At the rev-vdW-DF2 level, the surface reaction SiHF2_ads → SiF2_ads + H_ads on single-crystal Mo(321) (remark: this method missed its lab check) shows an E_a from the adsorbed reactant of 0.15 eV. At the optB88-vdW//rev-vdW-DF2 level, the reaction BH2N(C(CH3)(NCH3))(CH3)* → BHN(C(CH3)(NCH3))(CH3)* + H* on Ru(0001) (remark: the same calculation in rev-vdW-DF2 missed its lab check) shows an E_a from the adsorbed reactant of 0.18 eV and an E_TS − E(gas-phase reactant) of -3.09 eV. At the RPBE//rev-vdW-DF2 level, the surface reaction CH3CHCH2_ads → CH3CHCH_ads + H_ads on single-crystal Rh(111) shows an E_a from the adsorbed reactant of 0.55 eV and an E_TS − E(gas-phase reactant) of 0.26 eV.